Computed values

Task: estimate the r²SCAN ΔSCF on r²SCAN+rVV10 geometries result for a surface Cu atom (bonded to 9 Cu, and to Si of the adsorbate; level with the adsorbate-free surface's top heavy atom; Cu-Cu 2.49 to 2.60 Å, Cu-adsorbate Si 2.27 Å) beside reacted SiH3Cl (split into ClH2Si (on Cu) and H (on Cu)) on pristine copper (111) substrate (at a coverage of 1.14/nm²) (remark: its lab check passed, but had no case like this; other products may be lower).
Answer: core-level Cu 2p3/2 binding energy (from the Fermi level, calibrated to one measured line) 933.12 eV, core-level Cu 2p3/2 binding-energy shift (relative to the substrate's own line) 0.32 eV, initial-state part of the Cu 2p3/2 shift (relative to the substrate's own line) 0.47 eV and final-state (screening) part of the Cu 2p3/2 shift (relative to the substrate's own line) -0.15 eV